Simulation summary

Q: What does r2SCAN give for Na₃OBr antiperovskite?
A: The occupation n_2p per O atom is 5.4, the normalized first moment of the occupied O 2p projected density of states about the VBM is -0.28 eV, the occupation n_4p per Br atom is 5.7 and the normalized first moment of the occupied Br 4p projected density of states about the VBM is -3.26 eV.

Q: What does r2SCAN give for La₃Pt₄Zn₂ (space group No. 12)?
A: The interband ε2 at 3 eV is 15 and the interband ε2 at 5 eV is 7.4.

Q: What does HSE06 give for Sr₂BiAlTe₅ (space group No. 36)?
A: The calculated energy band gap is 1.76 eV.

Task: estimate the r2SCAN result for Sc6Zr2N (space group C2/c).
Answer: modulus of elasticity in shear 42.9 GPa, E 108 GPa, Poisson coefficient 0.26, crystallographic density Dx 3.97 g/cm3, bulk modulus (K) 75.1 GPa and universal anisotropy 0.17